Relaxed structures from a DFT study of N(CH3)2 adsorbed on Al-terminated γ-TiAl(110) precovered with 8.8 C per nm²

They can include metastable forms and reference structures, such as a clean host or a free molecule. Learned potentials proposed many of the starting structures, and made any amorphous part.

A slab (Al48C12Ti36), relaxed in rev-vdW-DF2 with the first 48 atoms held:
96
Lattice="12.1905 0 0 -4.0635 11.2331 0 0 0 22.5" pbc="T T F"
Al 0 1.404 6
Al 4.064 1.404 6
Al 8.127 1.404 6
Al 0 4.212 6
Al 4.064 4.212 6
Al 8.127 4.212 6
Al 0 7.021 6
Al 4.064 7.021 6
Al 8.127 7.021 6
Al 0 9.829 6
Al 4.064 9.829 6
Al 8.127 9.829 6
Ti 2.032 0 7.404
Ti 6.095 0 7.404
Ti 10.159 0 7.404
Ti 2.032 2.808 7.404
Ti 6.095 2.808 7.404
Ti 10.159 2.808 7.404
Ti -2.032 5.617 7.404
Ti 2.032 5.617 7.404
Ti 6.095 5.617 7.404
Ti -2.032 8.425 7.404
Ti 2.032 8.425 7.404
Ti 6.095 8.425 7.404
Al 0 1.404 8.808
Al 4.064 1.404 8.808
Al 8.127 1.404 8.808
Al 0 4.212 8.808
Al 4.064 4.212 8.808
Al 8.127 4.212 8.808
Al 0 7.021 8.808
Al 4.064 7.021 8.808
Al 8.127 7.021 8.808
Al 0 9.829 8.808
Al 4.064 9.829 8.808
Al 8.127 9.829 8.808
Ti 2.032 0 10.212
Ti 6.095 0 10.212
Ti 10.159 0 10.212
Ti 2.032 2.808 10.212
Ti 6.095 2.808 10.212
Ti 10.159 2.808 10.212
Ti -2.032 5.617 10.212
Ti 2.032 5.617 10.212
Ti 6.095 5.617 10.212
Ti -2.032 8.425 10.212
Ti 2.032 8.425 10.212
Ti 6.095 8.425 10.212
Al 8.1 9.841 11.448
Al -0.043 1.595 11.469
Al 4.041 1.314 11.62
Al 8.205 1.299 11.638
Al 8.141 4.19 11.562
Al 0.044 4.275 11.613
Al -0.01 7.014 11.573
Al 4.125 7.016 11.613
Al 8.157 6.954 11.556
Al 4.07 4.31 11.673
Al -0.05 9.861 11.703
Al 4.066 9.764 11.869
Ti 6.139 2.71 12.816
Ti 2.046 2.766 13.037
C 4.087 2.79 13.037
Ti 1.391 0.118 13.093
Ti 6.279 5.563 13.092
Ti 2.043 5.715 13.108
Ti 6.509 8.514 13.128
Ti 10.601 0.312 13.233
Ti 10.131 3.148 13.151
C 4.111 5.943 13.397
Ti 2.131 11.077 13.398
C -0.085 1.794 13.534
Ti -2.685 8.386 13.507
C 8.005 9.937 13.508
C 7.791 3.904 13.603
C 7.841 6.973 13.622
Ti 1.143 8.331 13.71
C 2.972 9.336 13.95
Al -0.553 6.368 14.252
Al 8.278 1.64 14.439
C -1.52 4.651 14.395
Al 3.983 7.643 14.432
C -0.823 8.304 14.444
Al -0.555 10.246 14.426
Al 4.098 4.285 14.514
Al 0.226 3.758 14.611
Ti 8.792 5.331 14.562
C 2.506 0.732 14.684
Al 4.296 1.619 14.71
C 6.291 1.586 14.678
Al 4.658 10.158 14.681
C 5.669 8.489 15.092
Al 6.552 3.607 15.337
Al 0.665 1.262 15.461
Al 7.364 9.924 15.471
Al 7.135 7.226 15.61

A slab (Al48C12Ti36), relaxed in rev-vdW-DF2 with the first 48 atoms held:
96
Lattice="12.1905 0 0 -4.0635 11.2331 0 0 0 22.5" pbc="T T F"
Al 0 1.404 6
Al 4.064 1.404 6
Al 8.127 1.404 6
Al 0 4.212 6
Al 4.064 4.212 6
Al 8.127 4.212 6
Al 0 7.021 6
Al 4.064 7.021 6
Al 8.127 7.021 6
Al 0 9.829 6
Al 4.064 9.829 6
Al 8.127 9.829 6
Ti 2.032 0 7.404
Ti 6.095 0 7.404
Ti 10.159 0 7.404
Ti 2.032 2.808 7.404
Ti 6.095 2.808 7.404
Ti 10.159 2.808 7.404
Ti -2.032 5.617 7.404
Ti 2.032 5.617 7.404
Ti 6.095 5.617 7.404
Ti -2.032 8.425 7.404
Ti 2.032 8.425 7.404
Ti 6.095 8.425 7.404
Al 0 1.404 8.808
Al 4.064 1.404 8.808
Al 8.127 1.404 8.808
Al 0 4.212 8.808
Al 4.064 4.212 8.808
Al 8.127 4.212 8.808
Al 0 7.021 8.808
Al 4.064 7.021 8.808
Al 8.127 7.021 8.808
Al 0 9.829 8.808
Al 4.064 9.829 8.808
Al 8.127 9.829 8.808
Ti 2.032 0 10.212
Ti 6.095 0 10.212
Ti 10.159 0 10.212
Ti 2.032 2.808 10.212
Ti 6.095 2.808 10.212
Ti 10.159 2.808 10.212
Ti -2.032 5.617 10.212
Ti 2.032 5.617 10.212
Ti 6.095 5.617 10.212
Ti -2.032 8.425 10.212
Ti 2.032 8.425 10.212
Ti 6.095 8.425 10.212
Al 8.078 4.095 11.421
Al 8.102 7.072 11.408
Al 8.119 9.905 11.432
Al -0.04 1.594 11.488
Al 4.084 1.296 11.63
Al 4.151 7.021 11.622
Al 8.206 1.298 11.677
Al 0.027 4.288 11.66
Al 4.137 4.353 11.699
Al -0.059 6.984 11.66
Al -0.054 9.822 11.707
Al 4.126 9.74 11.864
C 4.185 2.797 12.976
Ti 1.488 0.152 13.087
Ti 2.093 2.797 13.05
Ti 6.272 2.765 13.086
Ti 10.056 2.989 13.108
Ti 9.508 5.573 13.06
Ti 2.103 5.677 13.122
Ti 6.606 8.551 13.133
Ti 6.518 5.61 13.167
Ti 10.729 0.276 13.344
Ti 2.098 10.911 13.302
C 8.008 4.112 13.408
C 4.197 5.912 13.394
C 8.063 7.06 13.444
Ti -2.515 8.468 13.356
C 8.113 9.962 13.489
C -0.006 1.766 13.562
Ti 1.252 8.303 13.711
C 3.131 9.274 13.943
Al -0.393 6.339 14.417
Al 4.145 7.589 14.432
C -0.721 8.286 14.413
Al -0.473 10.23 14.433
C 6.339 1.304 14.473
Al 4.138 4.25 14.491
C -1.552 4.686 14.522
C 2.616 0.735 14.696
Al 8.311 1.529 14.67
Al 4.379 1.659 14.721
Al 0.161 3.683 14.65
Al 4.793 10.079 14.751
C 5.865 8.373 15.057
Al 8.706 4.285 15.328
Al 7.541 7.138 15.447
Al 0.778 1.234 15.491
Al 7.647 9.775 15.501

A slab (Al48C12Ti36), relaxed in rev-vdW-DF2 with the first 48 atoms held:
96
Lattice="12.1905 0 0 -4.0635 11.2331 0 0 0 22.5" pbc="T T F"
Al 0 1.404 6
Al 4.064 1.404 6
Al 8.127 1.404 6
Al 0 4.212 6
Al 4.064 4.212 6
Al 8.127 4.212 6
Al 0 7.021 6
Al 4.064 7.021 6
Al 8.127 7.021 6
Al 0 9.829 6
Al 4.064 9.829 6
Al 8.127 9.829 6
Ti 2.032 0 7.404
Ti 6.095 0 7.404
Ti 10.159 0 7.404
Ti 2.032 2.808 7.404
Ti 6.095 2.808 7.404
Ti 10.159 2.808 7.404
Ti -2.032 5.617 7.404
Ti 2.032 5.617 7.404
Ti 6.095 5.617 7.404
Ti -2.032 8.425 7.404
Ti 2.032 8.425 7.404
Ti 6.095 8.425 7.404
Al 0 1.404 8.808
Al 4.064 1.404 8.808
Al 8.127 1.404 8.808
Al 0 4.212 8.808
Al 4.064 4.212 8.808
Al 8.127 4.212 8.808
Al 0 7.021 8.808
Al 4.064 7.021 8.808
Al 8.127 7.021 8.808
Al 0 9.829 8.808
Al 4.064 9.829 8.808
Al 8.127 9.829 8.808
Ti 2.032 0 10.212
Ti 6.095 0 10.212
Ti 10.159 0 10.212
Ti 2.032 2.808 10.212
Ti 6.095 2.808 10.212
Ti 10.159 2.808 10.212
Ti -2.032 5.617 10.212
Ti 2.032 5.617 10.212
Ti 6.095 5.617 10.212
Ti -2.032 8.425 10.212
Ti 2.032 8.425 10.212
Ti 6.095 8.425 10.212
Al 8.067 4.097 11.432
Al 8.1 7.07 11.41
Al 8.119 9.91 11.442
Al -0.05 1.583 11.501
Al 4.093 1.297 11.628
Al 4.138 7.035 11.571
Al 8.209 1.299 11.677
Al 0.025 4.277 11.665
Al 4.14 4.327 11.701
Al -0.059 6.981 11.666
Al -0.048 9.82 11.707
Al 4.142 9.74 11.858
C 4.214 2.78 12.99
Ti 9.526 5.569 13.033
Ti 1.508 0.157 13.091
Ti 2.113 2.776 13.064
Ti 6.304 2.776 13.129
Ti 10.044 2.973 13.146
Ti 2.114 5.671 13.098
Ti 6.524 5.657 13.226
C 4.229 5.84 13.243
Ti 6.637 8.537 13.167
Ti -2.468 8.471 13.311
Ti 2.115 10.917 13.262
Ti 10.771 0.256 13.425
C 8.007 4.134 13.417
C 8.13 7.068 13.445
C 8.158 9.958 13.501
C 0.013 1.762 13.573
Ti 1.258 8.294 13.729
C 3.162 9.29 13.847
Al -0.393 6.341 14.415
Al 3.975 7.481 14.375
C -0.706 8.289 14.424
Al -0.45 10.233 14.414
C 6.362 1.285 14.49
Al 4.144 4.263 14.474
C -1.545 4.682 14.516
Al 0.183 3.709 14.622
C 2.651 0.745 14.693
Al 8.336 1.428 14.67
Al 4.416 1.65 14.722
Al 4.846 9.937 14.744
C 5.772 8.096 14.946
Al 8.7 4.345 15.322
Al 0.846 1.303 15.501
Al 7.547 7.183 15.463
Al 8.025 9.843 15.544

A slab (Al48C12Ti36), relaxed in rev-vdW-DF2 with the first 48 atoms held:
96
Lattice="12.1905 0 0 -4.0635 11.2331 0 0 0 22.5" pbc="T T F"
Al 0 1.404 6
Al 4.064 1.404 6
Al 8.127 1.404 6
Al 0 4.212 6
Al 4.064 4.212 6
Al 8.127 4.212 6
Al 0 7.021 6
Al 4.064 7.021 6
Al 8.127 7.021 6
Al 0 9.829 6
Al 4.064 9.829 6
Al 8.127 9.829 6
Ti 2.032 0 7.404
Ti 6.095 0 7.404
Ti 10.159 0 7.404
Ti 2.032 2.808 7.404
Ti 6.095 2.808 7.404
Ti 10.159 2.808 7.404
Ti -2.032 5.617 7.404
Ti 2.032 5.617 7.404
Ti 6.095 5.617 7.404
Ti -2.032 8.425 7.404
Ti 2.032 8.425 7.404
Ti 6.095 8.425 7.404
Al 0 1.404 8.808
Al 4.064 1.404 8.808
Al 8.127 1.404 8.808
Al 0 4.212 8.808
Al 4.064 4.212 8.808
Al 8.127 4.212 8.808
Al 0 7.021 8.808
Al 4.064 7.021 8.808
Al 8.127 7.021 8.808
Al 0 9.829 8.808
Al 4.064 9.829 8.808
Al 8.127 9.829 8.808
Ti 2.032 0 10.212
Ti 6.095 0 10.212
Ti 10.159 0 10.212
Ti 2.032 2.808 10.212
Ti 6.095 2.808 10.212
Ti 10.159 2.808 10.212
Ti -2.032 5.617 10.212
Ti 2.032 5.617 10.212
Ti 6.095 5.617 10.212
Ti -2.032 8.425 10.212
Ti 2.032 8.425 10.212
Ti 6.095 8.425 10.212
Al 8.062 6.988 11.416
Al 8.099 9.866 11.38
Al -0.029 1.483 11.453
Al 4.029 4.131 11.595
Al -0.038 4.263 11.56
Al 0.003 7.042 11.615
Al 4.061 1.399 11.672
Al 8.117 1.389 11.677
Al 8.167 4.304 11.701
Al 4.115 9.855 11.658
Al 4.207 6.875 11.812
Al -0.082 9.732 11.944
Ti 6.322 8.619 12.897
Ti 1.86 2.77 12.985
Ti -2.532 8.293 12.967
Ti 1.554 0.019 13.098
Ti 10.295 2.819 13.078
Ti 1.802 5.556 13.141
C 8.191 2.869 13.172
Ti 6.082 3.006 13.234
C 8.781 6.132 13.21
Ti 10.802 0.08 13.3
Ti 1.968 11.008 13.274
Ti 2.537 8.323 13.36
C 8.16 9.765 13.392
C 0.023 1.603 13.537
C 3.805 3.177 13.464
Ti -1.436 5.709 13.674
Ti 6.806 6.088 13.68
C 0.857 9.395 13.979
C 3.241 6.509 14.179
Al 4.374 4.885 14.274
Al 4.433 10.111 14.291
C 5.903 1.367 14.442
Al 0.286 7.491 14.448
Al 7.907 1.413 14.552
Al 3.979 1.524 14.613
C 10.485 4.055 14.694
Al 8.543 4.262 14.684
Al -0.948 9.736 14.792
C 2.461 0.351 14.934
Al 0.151 3.541 14.881
Al 4.743 7.605 14.917
C -1.658 7.792 14.86
C 6.748 7.653 15.019
Al 8.701 7.045 15.22
Al 7.232 9.614 15.267
Al 0.619 0.973 15.483

A slab (Al48C14H6NTi36), relaxed in rev-vdW-DF2 with the first 48 atoms held:
105
Lattice="12.1905 0 0 -4.0635 11.2331 0 0 0 25" pbc="T T F"
Al 0 1.404 6
Al 4.064 1.404 6
Al 8.127 1.404 6
Al 0 4.212 6
Al 4.064 4.212 6
Al 8.127 4.212 6
Al 0 7.021 6
Al 4.064 7.021 6
Al 8.127 7.021 6
Al 0 9.829 6
Al 4.064 9.829 6
Al 8.127 9.829 6
Ti 2.032 0 7.404
Ti 6.095 0 7.404
Ti 10.159 0 7.404
Ti 2.032 2.808 7.404
Ti 6.095 2.808 7.404
Ti 10.159 2.808 7.404
Ti -2.032 5.617 7.404
Ti 2.032 5.617 7.404
Ti 6.095 5.617 7.404
Ti -2.032 8.425 7.404
Ti 2.032 8.425 7.404
Ti 6.095 8.425 7.404
Al 0 1.404 8.808
Al 4.064 1.404 8.808
Al 8.127 1.404 8.808
Al 0 4.212 8.808
Al 4.064 4.212 8.808
Al 8.127 4.212 8.808
Al 0 7.021 8.808
Al 4.064 7.021 8.808
Al 8.127 7.021 8.808
Al 0 9.829 8.808
Al 4.064 9.829 8.808
Al 8.127 9.829 8.808
Ti 2.032 0 10.212
Ti 6.095 0 10.212
Ti 10.159 0 10.212
Ti 2.032 2.808 10.212
Ti 6.095 2.808 10.212
Ti 10.159 2.808 10.212
Ti -2.032 5.617 10.212
Ti 2.032 5.617 10.212
Ti 6.095 5.617 10.212
Ti -2.032 8.425 10.212
Ti 2.032 8.425 10.212
Ti 6.095 8.425 10.212
Al 8.106 4.179 11.407
Al 8.101 7.141 11.395
Al 8.168 1.303 11.508
Al -0.041 4.23 11.612
Al -0.139 7.045 11.567
Al -0.038 9.815 11.585
Al 4.171 9.773 11.568
Al -0.014 1.456 11.742
Al 4.038 1.508 11.675
Al 4.183 4.224 11.728
Al 8.123 9.911 11.682
Al 4.136 6.971 11.811
Ti 9.768 5.762 12.891
Ti 9.894 2.949 13.032
Ti 2.023 3.071 13.124
Ti 6.228 8.296 13.104
Ti -1.836 11.231 13.15
Ti 5.959 11.187 13.139
Ti 6.674 5.607 13.165
Ti 1.634 6.148 13.22
Ti -2.128 8.411 13.161
Ti 2.142 9.259 13.182
C 8.153 7.131 13.349
Ti 6.932 2.659 13.389
C 8.278 4.24 13.462
C 8.598 1.418 13.591
C -0.599 6.51 13.633
C -0.291 9.739 13.653
C 4.449 9.77 13.673
C 3.249 1.579 13.783
C 5.063 6.737 13.863
Al 4.716 0.188 14.179
Al -0.211 4.525 14.329
Al 3.875 5.259 14.348
Al -0.094 1.738 14.508
C 2.097 7.696 14.468
Al 8.208 9.913 14.541
Al 0.181 8.043 14.607
Ti 7.449 0.195 14.7
Al 4.518 2.809 14.706
Al 3.997 8.127 14.795
C 5.996 1.558 14.868
C 11.085 0.131 15.124
C 10.652 3.226 15.069
Al 9.131 4.543 15.279
Al 8.394 7.254 15.303
Al 9.66 1.517 15.501
Al 5.646 10.006 15.671
N 4.109 4.198 16.014
H 6.166 4.711 16.211
H 2.055 3.712 16.268
C 5.274 4.582 16.844
C 2.92 4.009 16.877
H 2.67 4.948 17.4
H 5.08 5.538 17.36
H 3.114 3.227 17.631
H 5.493 3.805 17.596

A slab (Al48C14H6NTi36), relaxed in rev-vdW-DF2 with the first 48 atoms held:
105
Lattice="12.1905 0 0 -4.0635 11.2331 0 0 0 25" pbc="T T F"
Al 0 1.404 6
Al 4.064 1.404 6
Al 8.127 1.404 6
Al 0 4.212 6
Al 4.064 4.212 6
Al 8.127 4.212 6
Al 0 7.021 6
Al 4.064 7.021 6
Al 8.127 7.021 6
Al 0 9.829 6
Al 4.064 9.829 6
Al 8.127 9.829 6
Ti 2.032 0 7.404
Ti 6.095 0 7.404
Ti 10.159 0 7.404
Ti 2.032 2.808 7.404
Ti 6.095 2.808 7.404
Ti 10.159 2.808 7.404
Ti -2.032 5.617 7.404
Ti 2.032 5.617 7.404
Ti 6.095 5.617 7.404
Ti -2.032 8.425 7.404
Ti 2.032 8.425 7.404
Ti 6.095 8.425 7.404
Al 0 1.404 8.808
Al 4.064 1.404 8.808
Al 8.127 1.404 8.808
Al 0 4.212 8.808
Al 4.064 4.212 8.808
Al 8.127 4.212 8.808
Al 0 7.021 8.808
Al 4.064 7.021 8.808
Al 8.127 7.021 8.808
Al 0 9.829 8.808
Al 4.064 9.829 8.808
Al 8.127 9.829 8.808
Ti 2.032 0 10.212
Ti 6.095 0 10.212
Ti 10.159 0 10.212
Ti 2.032 2.808 10.212
Ti 6.095 2.808 10.212
Ti 10.159 2.808 10.212
Ti -2.032 5.617 10.212
Ti 2.032 5.617 10.212
Ti 6.095 5.617 10.212
Ti -2.032 8.425 10.212
Ti 2.032 8.425 10.212
Ti 6.095 8.425 10.212
Al 8.057 6.987 11.397
Al 8.066 9.893 11.446
Al 8.088 4.123 11.471
Al 8.152 1.312 11.643
Al 4.052 1.426 11.585
Al -0.02 1.55 11.581
Al 4.131 4.166 11.644
Al -0.043 4.311 11.635
Al 4.19 7 11.565
Al 4.192 9.762 11.64
Al 0.039 9.886 11.747
Al -0.175 7.088 11.927
Ti 2.029 2.838 13.036
Ti 2.201 5.702 12.964
Ti 2.163 8.479 13.022
Ti -2.389 11.187 13.137
Ti 6.236 2.668 13.239
Ti 9.899 2.939 13.175
Ti 6.464 5.553 13.187
Ti 9.548 5.604 13.245
Ti -2.704 8.348 13.181
Ti 6.419 8.517 13.151
C 4.051 2.51 13.335
C 7.922 7.008 13.387
Ti 10.849 0.202 13.476
C 7.979 4.05 13.476
C 8.11 9.892 13.479
C 1.063 10.087 13.632
C 0.251 1.538 13.685
C 4.062 9.16 13.726
Ti 2.867 11.002 13.767
C -1.114 7.443 14.101
Al 4.263 7.151 14.233
Al 4.105 4.274 14.305
C 1.45 4.458 14.281
Al 4.453 0.736 14.421
C -1.492 4.322 14.519
Al -0.124 5.801 14.455
Al -0.537 9.34 14.541
C 6.342 1.378 14.774
Al 0.047 3.14 14.902
C -1.362 11.123 14.929
Al 8.268 1.649 15.185
Al 5.024 10.097 15.211
Al 8.747 4.221 15.428
Al 7.846 6.902 15.407
Al 7.653 9.561 15.536
Al 0.902 0.499 15.597
N 0.545 2.195 16.556
H 2.576 2.832 16.555
H 10.732 1.634 17.024
C 1.731 2.751 17.253
C -0.575 2.06 17.523
H 1.514 3.755 17.656
H -0.85 3.047 17.933
H 2.029 2.095 18.089
H -0.294 1.397 18.359

A slab (Al48C14H6NTi36), relaxed in rev-vdW-DF2 with the first 48 atoms held:
105
Lattice="12.1905 0 0 -4.0635 11.2331 0 0 0 25" pbc="T T F"
Al 0 1.404 6
Al 4.064 1.404 6
Al 8.127 1.404 6
Al 0 4.212 6
Al 4.064 4.212 6
Al 8.127 4.212 6
Al 0 7.021 6
Al 4.064 7.021 6
Al 8.127 7.021 6
Al 0 9.829 6
Al 4.064 9.829 6
Al 8.127 9.829 6
Ti 2.032 0 7.404
Ti 6.095 0 7.404
Ti 10.159 0 7.404
Ti 2.032 2.808 7.404
Ti 6.095 2.808 7.404
Ti 10.159 2.808 7.404
Ti -2.032 5.617 7.404
Ti 2.032 5.617 7.404
Ti 6.095 5.617 7.404
Ti -2.032 8.425 7.404
Ti 2.032 8.425 7.404
Ti 6.095 8.425 7.404
Al 0 1.404 8.808
Al 4.064 1.404 8.808
Al 8.127 1.404 8.808
Al 0 4.212 8.808
Al 4.064 4.212 8.808
Al 8.127 4.212 8.808
Al 0 7.021 8.808
Al 4.064 7.021 8.808
Al 8.127 7.021 8.808
Al 0 9.829 8.808
Al 4.064 9.829 8.808
Al 8.127 9.829 8.808
Ti 2.032 0 10.212
Ti 6.095 0 10.212
Ti 10.159 0 10.212
Ti 2.032 2.808 10.212
Ti 6.095 2.808 10.212
Ti 10.159 2.808 10.212
Ti -2.032 5.617 10.212
Ti 2.032 5.617 10.212
Ti 6.095 5.617 10.212
Ti -2.032 8.425 10.212
Ti 2.032 8.425 10.212
Ti 6.095 8.425 10.212
Al 8.155 1.336 11.54
Al 8.091 4.241 11.515
Al 8.075 7.061 11.458
Al -0.05 9.815 11.524
Al 4.091 4.194 11.6
Al -0.009 7.045 11.555
Al 4.084 9.777 11.626
Al 8.108 9.883 11.649
Al -0.002 1.439 11.742
Al 4.064 1.47 11.687
Al -0.046 4.261 11.683
Al 4.127 6.981 11.674
Ti 9.909 5.822 12.938
Ti 6.149 8.222 13.007
Ti 2.078 2.926 13.133
Ti 9.987 2.918 13.05
Ti 1.971 5.899 13.061
Ti -2.14 8.431 13.073
Ti 1.885 9.002 13.141
Ti -1.847 11.145 13.107
Ti 6 11.132 13.1
Ti 6.985 2.689 13.522
C 8.221 7.23 13.466
C 8.642 1.392 13.571
C 8.487 4.258 13.565
C -0.242 9.477 13.62
C 5.109 6.612 13.701
C 4.57 9.625 13.687
C 3.291 1.432 13.807
Ti 7.037 5.659 13.772
Al 4.748 0.006 14.126
Al 4.247 4.951 14.259
Al -0.154 4.507 14.437
C 2.047 7.413 14.389
Ti 7.445 0.056 14.456
Al -0.054 1.613 14.537
Al 0.073 7.572 14.512
Al 8.252 9.811 14.527
Al 3.954 7.935 14.667
C 6.024 1.391 14.85
C -1.389 6.293 14.803
Al 4.516 2.563 14.896
C 7.011 11.218 15.041
C 10.75 3.064 15.118
Al 9.486 4.605 15.338
Al 9.666 1.402 15.441
Al 8.979 7.216 15.372
Al 5.52 9.961 15.643
N 4.146 4.068 16.081
H 2.041 3.833 16.211
H 6.233 4.347 16.414
C 2.886 4.117 16.854
C 5.282 4.411 16.969
H 2.703 5.137 17.233
H 5.173 5.441 17.35
H 2.933 3.424 17.711
H 5.333 3.718 17.825

A slab (Al48C12Ti36), relaxed in rev-vdW-DF2 with the first 48 atoms held:
96
Lattice="12.1905 0 0 -4.0635 11.2331 0 0 0 25" pbc="T T F"
Al 0 1.404 6
Al 4.064 1.404 6
Al 8.127 1.404 6
Al 0 4.212 6
Al 4.064 4.212 6
Al 8.127 4.212 6
Al 0 7.021 6
Al 4.064 7.021 6
Al 8.127 7.021 6
Al 0 9.829 6
Al 4.064 9.829 6
Al 8.127 9.829 6
Ti 2.032 0 7.404
Ti 6.095 0 7.404
Ti 10.159 0 7.404
Ti 2.032 2.808 7.404
Ti 6.095 2.808 7.404
Ti 10.159 2.808 7.404
Ti -2.032 5.617 7.404
Ti 2.032 5.617 7.404
Ti 6.095 5.617 7.404
Ti -2.032 8.425 7.404
Ti 2.032 8.425 7.404
Ti 6.095 8.425 7.404
Al 0 1.404 8.808
Al 4.064 1.404 8.808
Al 8.127 1.404 8.808
Al 0 4.212 8.808
Al 4.064 4.212 8.808
Al 8.127 4.212 8.808
Al 0 7.021 8.808
Al 4.064 7.021 8.808
Al 8.127 7.021 8.808
Al 0 9.829 8.808
Al 4.064 9.829 8.808
Al 8.127 9.829 8.808
Ti 2.032 0 10.212
Ti 6.095 0 10.212
Ti 10.159 0 10.212
Ti 2.032 2.808 10.212
Ti 6.095 2.808 10.212
Ti 10.159 2.808 10.212
Ti -2.032 5.617 10.212
Ti 2.032 5.617 10.212
Ti 6.095 5.617 10.212
Ti -2.032 8.425 10.212
Ti 2.032 8.425 10.212
Ti 6.095 8.425 10.212
Al 8.038 6.988 11.409
Al 8.06 9.907 11.434
Al -0.019 1.547 11.542
Al 8.078 4.106 11.496
Al 4.043 1.429 11.587
Al -0.035 4.313 11.613
Al 4.189 7.008 11.573
Al 8.169 1.334 11.667
Al 4.133 4.182 11.659
Al -0.046 7.052 11.697
Al 4.193 9.764 11.674
Al -0.009 9.876 11.826
Ti 2.146 5.765 12.94
Ti 1.995 2.858 13.016
Ti 10.053 2.968 13.149
Ti -2.646 8.385 13.09
Ti 2.104 8.479 13.059
Ti 1.578 0.006 13.193
Ti 6.178 2.726 13.243
Ti 9.558 5.594 13.178
Ti 6.484 8.516 13.205
C 4.05 2.606 13.297
Ti 6.54 5.573 13.285
Ti 10.819 0.222 13.426
C 7.972 7.036 13.432
C 8.032 4.068 13.517
C 8.111 9.901 13.457
C 0.171 1.627 13.637
C 0.98 10.076 13.736
Ti 2.778 11.006 13.747
C 3.968 9.176 13.755
Al 4.266 7.177 14.218
C 1.564 4.475 14.277
Al 4.423 0.823 14.444
Al 3.951 4.322 14.37
C -1.364 4.435 14.406
Al -0.146 6.087 14.372
C -1.486 7.61 14.596
C 6.353 1.416 14.738
Al -0.686 9.475 14.677
C 2.636 0.094 14.947
Al 8.304 1.757 15.002
Al 0.125 3.236 14.99
Al 5.028 10.133 15.127
Al 8.947 4.303 15.43
Al 8.77 7.173 15.424
Al 7.742 9.719 15.532
Al 0.881 0.861 15.696
